First-principles data

We ran HSE06 hybrid DFT on a neutral C vacancy (site 2 of 2) in Hf4Nb2Al3C3 (C2/c) (24-atom cell) and found that its density of states within about 0.4 eV of the Fermi energy is 0.378 states/eV per atom.